{"compound": "Fe5AlB4", "space_group": "Pmmm", "method": "r²SCAN", "atomic volume [A^3/atom]": 9}
{"compound": "NaAg3Ti2O6", "space_group": "C2/m", "method": "HSE06", "ΔEf [eV/atom]": -1.9}
{"compound": "CaSn(BO3)2", "space_group": "R-3", "method": "r²SCAN+rVV10", "ΔEf [eV/atom]": -2.7}
{"compound": "Nb9As4S8", "space_group": "P-62m", "method": "B3LYP", "ΔEf [eV/atom]": -0.9}
{"compound": "Ca3Ag8BeV16O48", "space_group": "P1", "method": "GGA-PBEsol", "ΔEf [eV/atom]": -2.1}
{"compound": "Zr6Pd2Au", "space_group": "I4/mmm", "method": "r²SCAN", "atomic volume [A^3/atom]": 20}
{"compound": "CsTa4Ru7Ge2As4", "space_group": "I-4m2", "method": "r²SCAN+rVV10", "atomic volume [A^3/atom]": 19}
{"compound": "CuMg23Cd7GaO32", "space_group": "Cm", "method": "r²SCANh", "atomic volume [A^3/atom]": 13}
{"compound": "OsSi4P4", "space_group": "P1", "system": "(112) surface", "method": "r²SCAN", "γ_surf [J/m2]": 1.4}
{"compound": "Zr2CdO", "space_group": "P6_3/mmc", "method": "r²SCAN", "density [g/cm3]": 7.43, "energy above the lowest-energy combination of other phases [meV atom⁻¹]": 170, "cohesive energy of the solid [eV/atom]": 5.18, "density of states at the Fermi energy [per eV per atom]": 0.43}
{"compound": "Ac3AlTe6", "space_group": "P2_12_12", "method": "DD-RSH-CAM with spin-orbit coupling", "theoretical energy band gap [eV]": 0.9}
{"compound": "AgCu2TaTe2S2", "space_group": "Cmm2", "system": "hydrogen interstitial defect (H_i)", "method": "r²SCAN, against HSE06's band edges", "donor energy level below the bottom of the conduction band [eV]": 1.20, "acceptor level above the VBM [eV]": 0.97, "ionization energy of the deepest defect level, measured from the nearer band edge [eV]": 0.90, "H⁺ interstitial formation energy at the valence band edge [eV]": 1.32}
{"compound": "cubic double perovskite Sr2AlTaO6", "method": "r²SCAN", "ΔEf [eV/atom]": -3.4}
{"compound": "CsLaTa2O7", "space_group": "Pmc21", "method": "HSE06", "theoretical energy band gap [eV]": 4.2}
{"compound": "InSCl", "space_group": "R3m", "method": "r²SCAN+rVV10", "ΔEf [eV/atom]": -1.1}
{"compound": "Cs3Y15Sn4Se14", "space_group": "P-1", "method": "r²SCAN", "γ (most stable face and termination) [J/m2]": 0.26}